| formula | functional | remark | sample-to-sample standard deviation of the ε(+2/0) charge transition level, each charge state at its most stable site [eV] |
|---|---|---|---|
| oxygen vacancy in amorphous InGaZnO₄ | r2SCAN | a learned potential made the glass; not checked against measurements; the RPA puts such levels lower in energy | 0.06 |